Crystal, Symmetry, Method, Remark, Formation energy [eV per atom], lab value
InSn₃, "I-42d, No. 122", MACE-MPA-0 (machine-learned potential), -, 0.03, -
InGaAl₃Sb₅, "Cm, No. 8", LDA, doubtful: it includes the strain energy of another functional's geometry, -0.13, -
Fe₃Rh₂PdNi₆, "Pmm2, No. 25", HSE06, -, -0.29, -
Co₃Ni₃Pd₂, "Pmmm, No. 47", HSE06, doubtful: it includes the strain energy of another functional's geometry, -0.17, -
Ti₂Sn₃S₄Se₆, "P3m1, No. 156", rev-vdW-DF2, -, -0.71, -
Pt₄Au₃Sn, "I4/mmm, No. 139", HSE06, -, -0.20, -
calcium dioxide, "C2/c, No. 15", LDA, doubtful: it includes the strain energy of another functional's geometry, -2.40, "CaO2 (C11, I4/mmm): formation enthalpy = -652.7 kJ/mol (298.15 K)"
LaCsSe₂, "R-3m, No. 166", SCAN+rVV10, -, -2.06, -
Sr₂ZrTiO₆, "C2/m, No. 12", RPA@r2SCAN, -, -3.48, -
AlGaPSb, "Pm, No. 6", MS-B86bl, doubtful: it includes the strain energy of another functional's geometry, -0.28, -
TiVWCo₉, "R3m, No. 160", PBEsol, -, -0.22, -
CaAg₄P₂, "Cmmm, No. 65", PET-MAD-S 1.6 (machine-learned potential), -, -0.36, -
HfSb, "P6₃/mmc, No. 194", BEEF-vdW, doubtful: it includes the strain energy of another functional's geometry, -0.36, -
dizirconium carbide, "P-3m1, No. 164", r2SCAN, -, -0.74, -
ZnSn₃O₄, "I4mm, No. 107", HSE06+D3(BJ), doubtful: it includes the strain energy of another functional's geometry, -1.22, -
Y₂S₂Te, "I4/mmm, No. 139", PBEsol, -, -1.64, -